Computed values

Q: What does r²SCAN+rVV10//rev-vdW-DF2 give for Si2Cl6 adsorbed on silicon-terminated NbSi2(10-12) after deposition of 13.7 at./nm² of silicon (periodic surface cell of 1.53 square nanometres) (remark: the same calculation in rev-vdW-DF2 missed its lab check on clean surfaces; the layer has a lower arrangement that the search missed)?
A: The adsorption energy (negative values indicate binding) is -0.60 eV and the change in E_ads with respect to the pristine surface (positive = less strongly bound) is -0.05 eV.

Q: What does r²SCAN+rVV10 give for the reaction SiH2Cl* → SiH2* + Cl* (decomposition of an adsorbed fragment; the group's Cl moves to a surface Ge atom that is three or more bonds from its site, and its Si atom bonds to a surface Ge atom that is two bonds from its site) at the two atoms of one dimer (Ge-SiH2Cl and Ge-Cl) on Ge monolayer on Si(001)-(2×1), bare except at the reaction site (2.36 nm² simulation cell) (remark: this method missed its lab check on barriers; the reference surface relaxed to a lower form)?
A: The ΔE‡ is 0.75 eV and the reverse activation barrier Ea(rev) is 0.38 eV.

Task: estimate the r2SCAN result for Li(In) in indium(III) phosphide (charge -2, Td symmetry, local vibrational mode: the 3rd highest of 3, 3-fold degenerate, in a phonon gap) (remark: its lab check passed, but had no case like this).
Answer: change in harmonic vibrational wavenumber on substituting ⁶Li for ⁷Li in the defect 2.2 1/cm

Task: estimate the PBEsol on HSE06 geometries result for Hf on Ge's site next to a vacancy of O in alpha-quartz GeO2 [P3121] (charge +1, spin 1/2, about C1 symmetry, nucleus: O with 2 Ge at 1.74 to 1.78 Å, 1.78 Å from the atom with the most spin) (remark: this charge is never the stable one).
Answer: isotropic ¹⁷O hyperfine constant A_iso -23.7 MHz, electron–nuclear dipolar coupling constant T for ¹⁷O (A∥ = A_iso + 2T) -22.1 MHz, quadrupolar coupling constant χ of oxygen-17 -6.52 MHz and local spin population from Voronoi analysis 0.131 electrons

Q: What does r²SCAN-D4/SMD//B3LYP-D4 give for H3PO4-promoted aqueous hydrolysis of the Si–H bond in a Si(SiH3)2F-H cluster representing silicon (microsolvated by 3 extra waters, 1 mol/L etchant, associative route) (remark: this method missed its lab check; in ωB97M-V/SMD it lies below a neighboring minimum, so is no barrier from that side)?
A: The G(TS2) − G(separated reactants) for H transfer at 25 °C is 45.6 kJ mol⁻¹.

Q: What does HSE06 on r²SCAN geometries give for Ta-doped Zn2SnO4 (P4122), 12.5% Ta_Zn, 3.1×10²¹ cm⁻³ (dopants: neutral and periodic, site neighbors: 6 O, lattice: undoped r2SCAN, site symmetry: 1, SOC: off) (remark: not checked against measurements)?
A: The VBM shift upon doping, with host-core alignment is -0.096 eV, the valence-band-edge spectral weight after doping is 65 %, the percentage contribution of tantalum to the valence band maximum (VBM) is 0.4 % and the energy of the minority-spin valence band edge relative to the majority-spin edge is 0.023 eV.

Task: estimate the r²SCAN+rVV10 result for a single Mo adatom on bare C54-TiSi2(001) (remark: the adatom is metastable, as it's lower once it enters or rearranges the surface; the thin slab distorts; the surface is metastable, as it has a lower form).
Answer: nearest-neighbour distance to Si at the preferred adsorption site 2.37 Å, adatom z coordinate at its ground-state site, with the clean surface's topmost atom at z = 0 1.66 Å, net Bader charge at the lowest-energy adsorption site -0.24 e and absolute value of the Hirshfeld-projected spin moment on the adatom, most stable site 0.38 Bohr magnetons

Q: What does LC-ωPBE-D3(BJ)/SMD//B3LYP-D4 give for the aqueous cleavage of the In-As bond of InCl2(H2O)-AsH2 (a cluster model of InAs) by acid hydrolysis with H3O⁺ (3 further explicit waters, etchant at 1 mol/L, hydrolysis) (remark: this method missed its lab check; includes the metal's uptake of water; the metal may hold too few waters)?
A: The ΔG_TS1 relative to infinitely separated reactants (transfer of 2 H), 25 °C is 56.6 kJ mol⁻¹.

Q: What does r²SCAN-D4/SMD//B3LYP-D4 with no outer waters give for the aqueous conversion of [Sr(C2H4NO2)(OH)(H2O)6] (distorted dodecahedral, singlet, ligand bound by 1 carboxyl O) to [Sr(C2H4NO2)(OH)(H2O)4] (octahedral, singlet, ligand bound by 1 carboxyl O) (balanced by liquid water; ligand, in any protonation state: glycinate) (remark: not checked against measurements)?
A: The ΔG° at 25 °C is 13.7 kJ mol⁻¹.

Q: What does r2SCAN give for the H(i)-Hf(Si) associate in α-quartz silicon dioxide [P3221] (ground-state structure at each charge state q) (remark: not checked against measurements)?
A: The lowest of the three principal elastic dipole components, charge -1, Fermi level pinned to the VBM (positive = lattice dilation) is 3.0 eV, the intermediate principal component of the defect elastic dipole in charge state -1, Fermi energy at the valence-band maximum, positive for a defect that expands the host is 7.4 eV and the maximum eigenvalue of the elastic dipole tensor Pij for q = -1 and EF = E_VBM (positive = expansive) is 10.6 eV.

Q: What does r²SCAN+rVV10//rev-vdW-DF2 give for the reaction (CH3)2NNH2* → N(CH3)2* + NH2* on Ru(0001) precovered with 1.9 (MeCp) per nm² (periodic surface cell of 1.59 square nanometres) (remark: the same calculation in rev-vdW-DF2 missed its lab check on clean surfaces' barriers)?
A: The ETS − EIS, with the adsorbed reactant as initial state is 0.40 eV.

Q: What does r2SCAN give for an O atom (bonded to 3 Ga; 3.69 Å from the defect) at interstitial H (charge +1; as a hydroxyl; nearest metals Zn at 2.3 Å, Ga at 2.4 Å, Zn at 2.8 Å, Ga at 3.0 Å and Ga at 3.1 Å) in a-GaZnO (Ga:Zn = 2:1) (remark: such values missed their lab check; a learned potential made the glass)?
A: The C_Q(¹⁷O) is 5.91 MHz and the quadrupole asymmetry parameter η is 0.38.

Q: What does HSE06 give for a NH-decorated O vacancy near the interface of monoclinic HfO2(001) on an amorphous SiO2 layer (d = 0.7 Å from interface 1 into m-HfO2) (remark: one site in one model)?
A: The net spin moment of the cell at charge +1 is 1 Bohr magnetons and the largest local magnetic moment by Hirshfeld analysis, on N, charge state +1 is 0.72 Bohr magnetons.

Q: What does r2SCAN give for In(Hf) in hafnium monocarbide [Fm-3m]?
A: The q_Bader(In) is 1.38 e, the In site moment, m(In) is 0 Bohr magnetons, the defect relaxation volume is 3.3 Å³ and the nearest In–C separation is 2.40 Å.

Q: What does HSE06+rVV10 on r²SCAN+rVV10 geometries give for single Cs atom on unsupported 1H-phase WSe2 monolayer with a pore left by removing one W and its full shell of six Se (remark: not checked against measurements; the empty opening is metastable; leaving the opening costs more)?
A: The cross-layer diffusion barrier starting at the landing site is 1.12 eV.

Q: What does PBEsol give for BaTiO3 in the perovskite structure with 1 La and 1 Al substituting for Ba and Ti, respectively, per 8 f.u. (single SQS cell, stress σ = 0, SG R3m, pseudocubic setting with a ≤ b ≤ c) (remark: not checked against measurements)?
A: The cell parameter a is 3.958 Å, the b-axis lattice constant is 3.958 Å, the lattice parameter c is 3.958 Å, the V/Z is 61.99 Å³, the mean octahedron–anion–octahedron bond angle is 174.6 deg and the max. cell-angle deviation from 90° is 0.1 deg.

Q: What does r²SCAN+rVV10 give for perovskite BaZrO3 with 1 Zr substituting for Ba and 1 Ba vacancy per 8 formula units (lowest-energy atomic arrangement found, Pmm2 after optimization at zero stress) (remark: not checked against measurements)?
A: The effective co-ordination number of zirconium is 5.9, the greatest distance of any Zr atom from its ideal site is 0.74 Å and the greatest distance of any O atom from its ideal site is 0.72 Å.

Q: What does LAK ΔSCF on r²SCAN geometries give for the metal atom (of those within 4 Å) whose 1s level changes most at an O vacancy (charge +2) in amorphous In-Ga-Zn oxide (In:Ga:Zn = 4:1:1) (remark: not checked against measurements; a learned potential made the glass; without the cell's charged background, about 0.2 eV higher per unit of positive charge; most sites include a lasting rearrangement of the glass)?
A: The In 3d core-level shift (CLS) averaged over 22 In sites and referenced to the mean In binding energy in the defect-free film is 0.43 eV, the lower end of the range of In 3d binding-energy shifts ΔEb at 22 In sites (zero at the In mean of the film without defects) is -0.68 eV and the highest indium 3d binding-energy shift among the 22 sites occupied by indium, with that element's mean in the defect-free film taken as zero is 0.90 eV.

Q: What does rev-vdW-DF2 give for CoCp(CO)2 adsorbed on Si-terminated CoSi2(111) precovered with 8.1 Cl per nm² (1.49 nm² cell) (remark: this method missed its lab check on clean surfaces; the surface itself rearranges)?
A: The adsorption energy (negative values indicate binding) is -0.47 eV.

Q: What does DD-PBE0 on HSE06 geometries give for the Mg(Zr)-F(O) associate in monoclinic zirconium dioxide [P21/c] (charge 0, spin 1/2, on the O site with 3 Zr at a mean 2.09 Å, about C1 symmetry, nucleus: O with 2 Zr at 2.01 to 2.02 Å and 1 Mg at 2.15 Å, 2.73 Å from the atom with the most spin) (remark: this charge is never the stable one)?
A: The isotropic ¹⁷O hyperfine constant A_iso is -5.50 MHz, the electron–nuclear dipolar coupling constant T for ¹⁷O (A∥ = A_iso + 2T) is -6.35 MHz, the quadrupolar coupling constant χ of oxygen-17 is 1.00 MHz and the local spin population from Voronoi analysis is 0.035 electrons.

Q: What does r²SCAN+rVV10 give for the reaction Si-O + HBr → Si-Br + H-O of one molecule with one Si-O bond in fluorosilicate glass (SiOF) with 7% F (modelled as Si36F8O68) (at one 1.62 Å bond picked as typical, with the attacked Si bonded to 4 O, and the leaving O to 2 Si at an angle of 150° to the bond) (remark: the glass is a bond-switching model; rough, as the saddle's unstable mode wasn't resolved)?
A: The ZPE correction to the TS energy (relative to the gas-phase molecule and the empty glass) is 0.12 eV.

Task: estimate the DD-r²SCAN result for the Fe(Ga)-Cl(O) associate in monoclinic gallium(III) oxide (ground-state structure at each charge state q) (remark: the supercell may bias an open shell's anisotropy; not checked against measurements).
Answer: slope of the defect formation energy versus biaxial strain in the (001) plane (tensile positive) for charge state 0 -197 meV/% and strain derivative of the defect formation energy under uniaxial tension along [100], charge state 0 -32 meV/%

Q: What does ωB97X-D3(BJ) give for gaseous Ti(NCO)(NMe2)3⁻ (doublet, anion of: tris(dimethylamido)(isocyanato)titanium)?
A: The Hirshfeld spin population on each NMe2 ligand is 0.03.

Q: What does r²SCAN+rVV10 give for the 180° domain wall on (11-20) in wurtzite Al0.833Mg0.083Hf0.083N (the armchair inversion boundary, one random arrangement of 240 sites)?
A: The a-axis lattice constant of the single-domain state is 3.169 Å and the single-domain lattice constant c is 5.007 Å.

Task: estimate the DD-PBE0 on HSE06 geometries result for the Ti(Hf)-S(O) associate in baddeleyite-type hafnia (charge -2, spin 1, on the O site with 3 Hf at a mean 2.08 Å, about C1 symmetry, nucleus: O with 3 Hf at 2.10 to 2.15 Å and 1 Ti at 2.22 Å, 2.22 Å from the atom with the most spin) (remark: the sign means little, as η is near 1).
Answer: quadrupolar coupling constant χ of oxygen-17 0.80 MHz

Q: What does rev-vdW-DF2 give for an ordered monolayer of the carboxylic acid C9H18O2 (R-COOH → RCOO* + ½ H2, R = octyl) on bare Ti(0001) surface (grafting density 3.85 molecules/nm², 2 per simulation cell) (remark: not checked against measurements; r2SCAN+rVV10's magnetism here may be an artefact; a carboxylate has bent over, and binds through its carbon too; without spin, though the layer may be magnetic)?
A: The grafting energy per molecule from the vapour onto the ungrafted surface (favourable when negative) is -5.51 eV and the ΔE_rxn per unit area (vs uncoated surface + gas, negative if exothermic) is -21.2 eV/nm².

Task: estimate the r2SCAN result for Pt(Si) in 4H-silicon carbide (4H polytype, charge +2, on the Si site with 4 C at 1.89 to 1.90 Å, atom: C with 3 Si at 1.91 to 1.92 Å and 1 Pt at 2.00 Å, 2.0 Å from the defect).
Answer: ground-state Bader charge of C -1.93 e and defect-induced change in the Bader charge on carbon 0.80 e

Task: estimate the r²SCAN ΔSCF on r²SCAN+rVV10 geometries result for a C atom (bonded to 3 H and N; one of 2 alike) of intact adsorbed SiMe3(NMe2) on bare Si(111) reconstructed 2×2 with adatoms and rest atoms (adsorbed at a surface density of 0.65 × 10¹⁴ per cm²) (remark: its lab check passed, but had no case like this; the real surface's full reconstruction is left out).
Answer: binding energy Eb of the carbon 1s level with respect to the vacuum level of the surface without adsorbates (calibrated to one measured line) 291.59 eV

Task: estimate the HSE06+rVV10 on r²SCAN+rVV10 geometries result for one vanadium atom on an unsupported 1H-WS2 monolayer with two neighbouring columns of sulfur removed (as adsorbed, periodic sheet model with 77 atoms).
Answer: highest occupied eigenvalue aligned to the electrostatic vacuum potential on the atom's side -5.66 eV and absolute LUMO level on the vacuum scale, atom side -4.40 eV

Q: What does HISS give for O vacancy decorated with 2 H atoms near the amorphous ZrO2/amorphous Al2O3 interface (depth in a-Al2O3 = 0.1 Å, relative to interface 1) (remark: one site in one model; includes a wider rearrangement of the stack; a lower structure may be missing; the passivant doesn't stay bonded at the defect; not checked against measurements)?
A: The passivation energy with respect to molecular H2 for EF at midgap of amorphous ZrO2 (exothermic < 0) is -1.67 eV.

Q: What does LAK ΔSCF on r²SCAN geometries give for a Ga atom (neighbours O at 1.88, 1.91, 1.95, 1.96 and 1.98 Å; nearest metal Ga at 2.71 Å) in amorphous Ga-Zn oxide (Ga:Zn = 5:1) (defect-free, quenched sample 3) (remark: not checked against measurements; a learned potential made the glass)?
A: The Ga 2p core-level shift (CLS) from the mean Ga binding energy in the pristine film is -0.18 eV.

Q: What does RPBE on r²SCAN+rVV10 geometries give for a polar o-phase (Pca21) Hf0.5Zr0.5O2 (001) layer between two grounded Cu (001) contacts (8-cation-layer film, cation-ordered, fcc Cu electrodes strained to the film's lattice, monodomain, sharp interfaces, polarization referenced to the cubic fluorite phase) (remark: the same calculation in r2SCAN+rVV10 missed its lab check; includes any change in the interface's bonding)?
A: The n-type Schottky barrier for P away from the electrode relative to P toward it is -0.34 eV.